Simulation summary

slab of Si(110) whose top-layer atoms are each capped with one F, etch step (*Si)(*SiF)2SiF + F2(g) → (*Si)(*SiF)SiF2 + *SiF2 (F2 breaking the Si-Si chain bond), simulation cell of 1.25 nm²
functional: r2SCAN+rVV10
remark: the molecule's second half may instead land elsewhere or escape
ZPE correction to the reaction energy (separated reactants → product): 0.09 eV

otherwise uncovered germanium (001) surface with 2×1 periodicity, reaction NH2* → NH* + H* (decomposition of an adsorbed fragment; the group's H moves to a surface Ge atom that is two bonds from its site, and its N atom bonds to a surface Ge atom that is bonded to its site) at neighbouring atoms of two dimers in one row (Ge-NH2 and Ge-H), A = 2.56 nm² per surface cell
functional: r2SCAN+rVV10
remark: a state with two lone dangling bonds may have a lower, spin-polarized form; its electronic state is in doubt
ΔE_ZPE of the reaction: -0.09 eV

otherwise H-saturated 3C-SiC(001)-2×1 slab, reaction SiH2(g) → SiH2* (addition to dangling bonds; one Si atom bonds to the bare site) at a bare Si atom, neighbouring Si site occupied by H, cell area 1.52 nm²
functional: r2SCAN+rVV10
remark: a structure isn't fully relaxed
zero-point energy correction to the reaction energy from the separated reactants to the product: 0.12 eV